B3LYP-D4/C-PCM gives the first transition state in the aqueous cleavage of the Si-N bond of Si(NH2)3-N(SiH3)2 (a cluster model of silicon nitride) by HO2⁻ (keeping its O-O bond) (3 further explicit waters, etchant at 1 mol/L, associative path; at this point: Si-O forms) a Si-N bond distance (bond to the leaving group) of 1.805 angstrom, a modulus of the imaginary frequency ω_i of 117 1/cm, a Si-O distance (forming bond) of 2.357 angstrom and a ∠(incoming group···central atom–leaving group) of 175 deg.
B3LYP-D4/C-PCM predicts that the second intermediate in the aqueous cleavage of the Si-N bond of SiH2(NH2)-NHSiH3 (a cluster model of hydrogen-rich nitride or polysilazane) by F⁻ (3 further explicit waters, etchant at 1 mol/L, associative path; at this point: adduct) has a Si-N bond distance (bond to the leaving group) of 1.736 angstrom, a d(Si–F) of the new bond of 1.745 angstrom and an angle between the newly bound group and the leaving group at the reaction center of 91 deg.
B3LYP-D4/C-PCM gives the first intermediate in the aqueous cleavage of the Si-N bond of Si(NH2)3-NHSiH3 (a cluster model of silicon nitride) by water (helped by F⁻) (3 further explicit waters, etchant at 1 mol/L, associative path; at this point: adduct) a Si-N bond distance (bond to the leaving group) of 1.745 angstrom, a d(Si–O) of the new bond of 1.729 angstrom and an angle between the newly bound group and the leaving group at the reaction center of 92 deg.
B3LYP-D4/C-PCM gives the second intermediate in the aqueous cleavage of the Si-N bond of Si(NHSiH3)3-NH2 (a cluster model of silicon nitride) by water (helped by ethylenediamine) (3 further explicit waters, etchant at 1 mol/L, associative path; at this point: adduct) a Si-N bond distance (bond to the leaving group) of 2.126 angstrom, a d(Si–O) of the new bond of 1.717 angstrom and an angle between the newly bound group and the leaving group at the reaction center of 176 deg.